## HfZrC2 (Pmmn, #59), neutral V(Zr) center, pure-element reservoirs, 32-atom supercell
DFT (PBE) results
remark: doubtful: it includes the strain energy of another functional's geometry
formation energy: 8.79 eV

## InGa4N5 (I-4, #82), neutral He(i) center, pure-element reservoirs, 30-atom supercell
SCAN results
remark: doubtful: it includes the strain energy of another functional's geometry
formation energy: 2.15 eV